Calculated properties

- Au_i in amorphous WN, relaxed from the largest voids, mean over sites: r2SCAN (remark: this method missed its lab check; a learned potential made the glass; some hops end in hardly any well; single hops understate the barrier to diffusion) lowest hopping barrier (single jump) 1.70 eV